clean (110) surface of RuAl, Si atom (bonded to 4 I, and to Al of the surface) of intact adsorbed SiI4, coverage 1.00 per nm² by r²SCAN on r²SCAN+rVV10 geometries (remark: at best metastable, as a reacted form is lower) → Bader effective charge of silicon in the ground state 0.69 e, Si Bader charge (core-hole state, incl. hole charge) 0.08 e, extra electrons in the adsorbate's Bader volumes with the core hole relative to the ground state (overestimate of charge transfer) 0.84
3R-MoS2 (R3m), Si on Mo's site by r²SCAN+rVV10 with HSE06 band edges → no-phonon line energy for hole trapping by the defect in charge state -2 0.76 eV, structural relaxation energy after a defect of charge -2 captures a hole 0.03 eV, PL band width W(300 K) for hole capture by the -2 state 0.09 eV
O–I pair (neutral atoms, isolated), lowest electronic state found, head-on collision, by centre-of-mass energy by scalar-relativistic r²SCAN (remark: not checked against measurements) → minimum internuclear distance at a collision energy of 1000 eV 0.4742 Å, minimum internuclear distance at a collision energy of 3000 eV 0.3072 Å
amorphous oxide with a metal composition of In:Ga:Zn = 1:4:1, O atom (bonded to 2 Ga and 1 Zn; 3.28 Å from the defect) (the lower in shift of 2 such) at interstitial H (charge -1; as a hydroxyl; nearest metals Ga at 2.4 Å, Zn at 2.5 Å, Zn at 2.5 Å, Ga at 2.8 Å and In at 3.0 Å) by DFT (r2SCAN) (remark: not checked against measurements; a learned potential made the glass; it may ionize in a larger cell; metals trap two of the electrons, and in HSE06 such forms are almost never as stable as charge +1; without the cell's charged background, about 0.2 eV higher per unit of positive charge; with the core hole its sign may differ) → O 1s binding energy shift in the initial-state approximation, relative to the O mean in the pristine film -0.56 eV, initial-state contribution to the O 1s binding energy shift, referenced to the same atom with no defect present 0.10 eV
polar orthorhombic (Pca21) Hf0.5Zr0.5O2 with Sb on 6.25% of the cation sites and compensating vacancies on 1.56% of the O sites, stress-free, one quasi-random Hf15Zr15Sb2O63 cell, uniform polarization reversal with the polar and spacer layers swapping roles by DFT (PBEsol) (remark: not checked against measurements; another path to the same state is lower) → energy barrier for polarization reversal 93.4 meV per formula unit
isolated slab with 5 metal-atom layers built from bulk ferroelectric Pca21 Hf0.5Zr0.5O2 in the (111) orientation, polar axis c, Hf and Zr in alternate planes, with 1 × (Cl⁻ added on the positive face and H⁺ added on the negative face) per 45 Å² cell by r²SCAN+rVV10 (remark: not checked against measurements) → polar displacement at the film center normalized to the bulk value (along the bulk polar direction) 104 %, in-plane polar displacement of cations relative to anions at the film centre (magnitude) 0.241 Å, polar displacement of cations relative to anions at the film center, toward the positive surface 0.177 Å
a-SiO2 with a surface OH coverage of 4.1 per nm², tricarbonyl(trimethylenemethane)ruthenium adsorbed on a full inhibitor layer of trimethoxy(phenyl)silane (bound by SiPh(OMe)3 + H* → SiC8H11O2* + CH4O; 2.1 per nm²), 1.45 nm² cell by rev-vdW-DF2//r²SCAN+rVV10 (remark: not checked against measurements; one patch of a glass that a learned potential made; the slab has a lower form) → molecular ΔE_ads (negative for binding) -0.58 eV
Cl/Ge(110), reaction SiH4(g) + Cl* → H* + SiH3Cl(g) (exchange with a surface group; the two bonds swap partners) at a surface Ge atom, 1.36 nm² cell by r²SCAN+rVV10 (remark: not checked against measurements; includes the strain of a crowded layer) → activation energy from the adsorbed state 1.84 eV, apparent activation energy (TS relative to the separated reactants) 1.64 eV, backward barrier from the adsorbed products 2.52 eV, energetic span of the reaction path, desorption included (largest rise from any state to a later one) 1.84 eV
bare monoclinic ZrO2(-111), surface O atom (bonded to 3 Zr; 0.9 Å below the surface's top heavy atom; one of 6 alike) by PBEsol ΔSCF on r²SCAN+rVV10 geometries (remark: its lab check passed, but had no case like this) → O 1s ionization potential (IP, relative to vacuum, aligned to one experimental line) 534.93 eV, XPS chemical shift of O 1s from the substrate component -0.41 eV
gas-phase dissociative electron attachment e⁻ + In(hmds) → In⁻ + hmds, hmds: bis(trimethylsilyl)amido by ωB97M-V//ωB97X-D3(BJ) (remark: not checked against measurements; an atom's spin-orbit lowering may be too small) → thermodynamic threshold (T = 0 K) 3.26 eV
amorphous oxide with a metal composition of In:Ga:Zn = 2:1:1, O atom (bonded to 1 In, 1 Ga and 1 Zn; 3.34 Å from the defect) at interstitial H (charge +1; as a hydroxyl; nearest metals Zn at 2.3 Å, Ga at 2.4 Å, Zn at 2.9 Å, Zn at 3.0 Å and In at 3.0 Å) by DFT (r2SCAN) (remark: such values missed their lab check; a learned potential made the glass; the structure isn't a minimum in HSE06) → ¹⁷O quadrupolar coupling constant C_Q 5.43 MHz, quadrupolar asymmetry 0.57
wurtzite GaN (P63mc), Nb on Ga's site, charge +2, no free-carrier scattering, 1e20 defects/cm³, averaged over directions by r²SCAN + T-matrix and Boltzmann transport (remark: this method missed its lab check on dopants that give free carriers; the defect's scattering is probably a little low) → suppression of the phonon thermal conductivity at 300 K 36 %, additional thermal resistivity at 300 K 2.3 m K/kW
the reaction CoH(PF3)4(g) + Al(CH3)3(g) → CoAl(s) + 4 PF3(g) + C2H6(g) + CH4(g) by rev-vdW-DF2 (remark: this method missed its lab check, putting depositions too far uphill) → ZPE-uncorrected reaction energy (electronic energies only) -0.42 eV, thermodynamic driving force as ΔG of reaction at 200 °C, each gas at 1 bar -3.09 eV, thermodynamic driving force as ΔG of reaction at 300 °C, each gas at 1 bar -3.62 eV, thermodynamic driving force as ΔG of reaction at 400 °C, each gas at 1 bar -4.14 eV
aqueous-phase hydrolysis of the Si-Ge linkage by water in the Si(GeH3)2(OH)-GeH3 cluster representing SiGe, 3 further explicit waters, in pure water, associative path by LC-ωPBE-D3(BJ)/SMD//B3LYP-D4 (remark: this method missed its lab check; the change with temperature is unreliable; a lower path may exist; ωB97M-V's barriers for Ge and SiGe are far above those from measured etch rates) → lg(k/s⁻¹) per bond from Eyring theory in pure H2O at 80 °C -3.4, lg(k/s⁻¹) per bond from Eyring theory in pure H2O at 160 °C -2.0
isolated slab of 3 cation layers cleaved from bulk rutile GeO2 (P42/mnm) along the (110) plane, bare by HSE06 on r²SCAN+rVV10 geometries (remark: not checked against measurements; the k-mesh can miss a band edge) → ionisation energy (mean of both faces) 8.85 eV, EA (average of both surfaces) 5.69 eV, calculated electronic band gap (counting any surface states) 3.16 eV
bare Cu(111), reaction MoCl5 → MoCl4* + Cl* at a full inhibitor layer of butylphosphonic acid (bound by BuPO3H2 → PC4H10O3* + ½ H2; 5.4 per nm²), less one molecule per cell,, 1.48 nm² cell, gas at 10 Pa by transition-state theory on optB88-vdW//r²SCAN+rVV10 (remark: not checked against measurements; each molecule is taken to wait as the bound ion; from a constrained structure, not a true saddle; the adsorbed precursor is ionized, so this holds only at about one per cell; the inhibitors move aside, over an unknown barrier; the product can fall back, so it assumes a further step that takes 1 s; the reference layer relaxed to a lower form; the top may be a constrained point on the way into the layer; with estimated vibrations) → log10 of the site-normalised net rate (s⁻¹) at 250 °C, parallel reactions not considered -5.7, log10 of the site-normalised net rate (s⁻¹) at 400 °C, parallel reactions not considered -7.4, log10 of the site-normalised net rate (s⁻¹) at 550 °C, parallel reactions not considered -8.5
β-Si3N4(0001) surface bearing 6.0 OH and 6.0 NH per nm², with adsorbed CF4, coverage 0.67 per nm², intact by ωB97M-V//r²SCAN+rVV10 (remark: not checked against measurements; the surface is metastable, as it has a lower form) → E_slab+ads − E_slab − E_ads,free -0.27 eV
one Sb atom on free-standing graphene with a divacancy whose 4 rim atoms are replaced by O, at the transition state for passing through by r²SCAN+rVV10 → sheet deformation energy 4.29 eV
gas-phase DEA reaction e⁻ + LuBr → Lu + Br⁻ by r²SCAN-D4//ωB97X-D3(BJ) (remark: not checked against measurements; includes a large, rough spin-orbit shift; an atom's spin-orbit lowering may be too small) → thermodynamic threshold (T = 0 K) 1.46 eV
gaseous MnO(OH), name: hydroxooxomanganese by ωB97X-D3(BJ) → length of the shortest bond between central Mn and ligand O 1.764 Å, longest Mn–O distance from the central atom to a ligand 1.813 Å, O–Mn–O angle 178 °
amorphous Si44N62H26 (a model of SiN:H at 20 at.% H concentration), one NH3 molecule by transition-state theory on PBE0-D3(BJ) on r²SCAN+rVV10 geometries (remark: not checked against measurements; the glass is a bond-switching model; for the intact gas, which may also react with the glass; uncertain by an order of magnitude or more; a real film may be far more permeable; in some cells a lower path may be missing) → 5-cell median of log₁₀ permeability at 200 °C in the dilute limit, with permeability in mol·m/(m²·s·Pa) -34.2, 5-cell median of log₁₀ permeability at 400 °C in the dilute limit, with permeability in mol·m/(m²·s·Pa) -29.0
gaseous GeH2(OH)2, name: dihydroxygermane by ωB97M-V//ωB97X-D3(BJ) → change in cation energy upon geometry optimization from the neutral structure -0.78 eV
rutile SnO2 (P42/mnm), Al on Sn's site, charge 0, spin 1/2, about C2v symmetry, nucleus: O with 1 Al at 1.95 Å and 2 Sn at 2.06 to 2.07 Å, 2.74 Å from the atom with the most spin, mean of 4 alike by hybrid DFT (HSE06) → p-orbital spin population in the atom's PAW sphere 0.024 electrons
4.5×10²⁰ cm⁻³ Te-doped SiC (polytype 3C, F-43m, Si-site dopant fraction 0.926%), periodic array of neutral dopants, at the undoped r2SCAN lattice, no spin-orbit coupling by TASK on r²SCAN geometries (remark: the same calculation in HSE06 missed its lab check) → calculated band gap change of the undoped host at the same electron concentration in a jellium background -0.027 eV, electron effective mass from the plasma frequency (undoped host in jellium, same n) 0.326 mₑ, bare plasma frequency ω_p of the dopant-free host with equally many electrons in jellium 1.95 eV